Simulation summary

When perovskite SrTiO3 with 4 Sr replaced by Ba in a supercell of 8 formula units (one quasi-random cell, (110) film at -2% biaxial strain, space group Ama2, pseudocubic axes a ≤ b) is calculated with PBEsol on r²SCAN+rVV10 geometries (remark: not checked against measurements; for one orientation of the dopants), the average strontium Born charge along a is 2.59 e, the average Born dynamical charge of Sr along b is 2.59 e, the average dynamical effective charge of strontium in the c direction is 2.58 e, the average barium Born charge along a is 2.79 e, the average Born dynamical charge of Ba along b is 2.79 e and the average dynamical effective charge of barium in the c direction is 2.77 e.

When the etch step (*Si)(*SiH)2Si• + COF2(g) → (*Si)(*SiH)2SiF + COF(g) (the dangling bond taking F from COF2) on Si(110) surface with each topmost Si atom bonded to one H atom (cell area 1.25 nm²) is calculated with r²SCAN+rVV10 (remark: its k-points omit Γ, so the gap may be too wide), the E_HOMO − E_vac of the slab before reaction is -5.07 eV, the position of the slab's lowest empty level prior to reaction, with the vacuum level set to zero is -3.86 eV and the vacuum-aligned highest occupied level of the product slab, free of gaseous products is -5.45 eV.

We ran r²SCAN+rVV10//rev-vdW-DF2 on atomic N adsorbed on Ru(0001) precovered with 1.3 dmpd per nm² (1.59 nm² cell, dmpd: 2,4-dimethylpentadienyl) (remark: the same calculation in rev-vdW-DF2 missed its lab check on clean surfaces) and found that its reaction energy of formation from gaseous NH3 and gaseous H2 is -0.39 eV.

We ran HISS on the oxygen-vacancy–nitrogen complex near the interface of HfO2-capped GaN(0001) (HfO2/GaN interface #1 (Ga-polar, (0001)), 0.8 Å on the amorphous HfO2 side) (remark: one site in one model; includes a wider rearrangement of the stack; the same calculation in HSE06 missed its lab check) and found that its E_t − E_v (+3/+2), GaN is 0.95 eV, its E_t − E_v (+2/+1), GaN is 1.28 eV and its E_t − E_v (+1/-1), GaN is 1.47 eV.

When an O atom (neighbours Zn at 1.91 Å (which has 4 O), Zn at 1.94 Å (4 O), Zn at 1.95 Å (4 O), Zn at 2.11 Å (4 O)) in amorphous In-Zn oxide (In:Zn = 1:5) (defect-free, quenched sample 4, 1 eV broadening, energy scale calibrated to ZnO's measured peak) is calculated with LAK with a full core hole on r²SCAN geometries (remark: such values missed their lab check; a learned potential made the glass), the photon energy at which the O K-edge absorption cross section first reaches 0.25 Mb is 531.93 eV, the E_centroid (O K-edge XAS, 528–548 eV) is 538.49 eV and the photon energy hν of the single maximum in the O K-edge photoabsorption cross-section is 537.4 eV.

We ran harmonic transition-state theory on rev-vdW-DF2 on the reaction Al(CH3CH(CH2)CH3)(EtCp)* → Al(CH3CH(CH2)CH3)* + (EtCp)* on Al/Ru-terminated RuAl(110) (remark: this method missed its lab check on barriers; an adsorbate's ring lies on the surface, and has nearly left its metal) and found that its decadic logarithm of the forward rate coefficient in s⁻¹ at 200 °C is 11.4, its decadic logarithm of the forward rate coefficient in s⁻¹ at 300 °C is 11.7 and its decadic logarithm of the forward rate coefficient in s⁻¹ at 400 °C is 11.9.

We ran binary-encounter-Bethe (BEB) theory on Hartree-Fock orbitals with an ωB97M-V threshold on gaseous SbO(OH)2 (name: dihydroxooxoantimony) (remark: not checked against measurements) and found that its total EI cross section (12 eV) is 0.138 Å².

When Hf0.5Zr0.5O2:(Ba,W) in the polar Pca2₁ phase, on 3.12% and 3.12% of cation sites respectively (fully relaxed at zero stress, one Hf15Zr15BaWO64 special quasirandom structure, uniform switching path that exchanges the polar and spacer layers) is calculated with r²SCAN+rVV10, the average relative displacement of anions and cations on polarization reversal is 0.570 Å and the path-averaged effective charge of an anion is -1.95 e.

We ran ωB97M-V/SMD//B3LYP-D4 on the transition state in the aqueous cleavage of the Ti-O bond of Ti(OSiH3)2(OH)-OSiH3 (a cluster model of a silicate of Ti) by acid hydrolysis with H3O⁺ (3 further explicit waters, etchant at 1 mol/L, hydrolysis; at this point: Ti-O breaks) and found that its bond order (Wiberg) of the Ti–O linkage to the departing fragment is 0.04, its intrinsic atomic orbital partial charge on the central titanium atom is 1.50 e and its IAO charge on the leaving O is -0.87 e.

When the etch step (*NH)2(*O)Si(OH) + HF(g) → (*NH)2(*O)SiF + H2O(g) (HF replacing OH) on a-Si2N2O (1.7 NH2 nm⁻², 3.4 OH nm⁻², 3.4 NH nm⁻²) (site: Si, initial bonds: O 1.62 Å, O 1.66 Å, N 1.70 Å, N 1.73 Å, bond broken: 1.62 Å, cell area: 1.18 nm²) is calculated with transition-state theory on RPBE//r²SCAN+rVV10 (remark: r2SCAN+rVV10 missed its lab check on barriers; its edge-sharing tetrahedra may be unusually reactive; one patch of a glass that a learned potential made; one site of one small amorphous model; the surface is metastable, as it has a lower form), the log10(k/s⁻¹) for barrier crossing from the adsorbed state at 25 °C is -14.5, the log10(k/s⁻¹) for barrier crossing from the adsorbed state at 250 °C is -2.9 and the log10(k/s⁻¹) for barrier crossing from the adsorbed state at 600 °C is 3.2.

We ran r²SCAN on r²SCAN+rVV10 geometries on a Cl atom (bonded to Si, and to Si of the surface) of intact adsorbed SiCl4 on bare (10-10) β-Si3N4 (coverage 0.76 × 10¹⁴ cm⁻²) (remark: at best metastable, as a reacted form is lower) and found that its Bader effective charge of chlorine in the ground state is -0.74 e, its Q_Bader of Cl (final state, incl. core-hole charge) is -0.04 e and its adsorbate Bader electron gain in the core-hole state (overstates charge transfer) is 0.15.

We ran ωB97M(2) with measured sublimation enthalpies on the reaction Co(EtCp)2(g) + 5/3 (CH3)2NNH2(g) → Co(s) + 7 C2H4(g) + 10/3 HCN(g) (remark: the same calculation in ωB97M-V missed its lab check) and found that its enthalpy of reaction at 298 K is 6.72 eV.

When a 6-atom Co cluster on bare monoclinic WO3(001) (lowest form found, unreacted with the surface) is calculated with rev-vdW-DF2 (remark: the same calculation in r2SCAN+rVV10 missed its lab check; an atom lies within the surface), the E_form per atom (vs. bulk metal) is 1.41 eV, the cluster binding energy per atom with respect to atoms in vacuum (> 0 if bound) is 3.76 eV, the splitting energy into 4-atom + 2-atom adsorbed clusters is 0.03 eV and the splitting energy into 3-atom + 3-atom adsorbed clusters is 0.68 eV.

We ran r2SCAN on Mg incorporated on the Ga sublattice adjacent to O incorporated on the As sublattice (Mg_Ga–O_As) in GaAs (charge 0, Cs symmetry, local vibrational mode: the 4th highest of 4) (remark: may lie within the host's longitudinal optical band) and found that its harmonic wavenumber is 292 cm⁻¹ and its harmonic vibrational frequency with ¹⁸O substituted for ¹⁶O at the defect O atom is 291 cm⁻¹.

When an In atom (with a share of the trapped electrons; neighbours O at 2.20, 2.22, 2.26, 2.30 and 2.43 Å; nearest metal Ga at 2.76 Å; 2.92 Å from the defect) at interstitial H (charge -1; as a hydroxyl; nearest metals Ga at 2.4 Å, Zn at 2.4 Å, Ga at 2.5 Å, Ga at 2.5 Å and In at 2.8 Å) in amorphous indium gallium zinc oxide with an atomic ratio of In:Ga:Zn = 1:4:1 is calculated with r2SCAN (remark: such values missed their lab check, which had only other elements; a learned potential made the glass; metals trap two of the electrons, and in HSE06 such forms are almost never as stable as charge +1), the ¹¹⁵In C_Q is -238 MHz and the η (EFG) is 0.52.

When an O atom (neighbours Ga at 2.09 Å (which has 5 O), In at 2.15 Å (5 O), In at 2.18 Å (6 O), In at 2.23 Å (6 O); 2.95 Å from the defect) at interstitial H (charge -1; as H on metal; nearest metals In at 1.9 Å, In at 2.0 Å, Ga at 3.2 Å, Ga at 3.2 Å and In at 3.5 Å) in a-In-Ga-O (cation ratio In:Ga = 1:2) is calculated with r2SCAN (remark: such values missed their lab check; a learned potential made the glass; usually not the lowest form at this charge; includes a lasting rearrangement of the glass), the C_Q(¹⁷O) is 2.52 MHz and the η (EFG) is 0.82.